Computed values

Compound & Space group & Case & Theory & DOS at E$_{F}$ [states/(eV atom)] \\
\hline
Mo & Im$\bar{3}$m & random substitution of molybdenum by tungsten, c = 25.0/100 per lattice site & r2SCAN on PBEsol geometries & 0.48 \\
Al3Sc & Pm-3m & randomly placed P atoms on Al sites, 2.9 per 100 lattice sites, or 4% of the Al sites & LDA on PBEsol geometries & 0.35 \\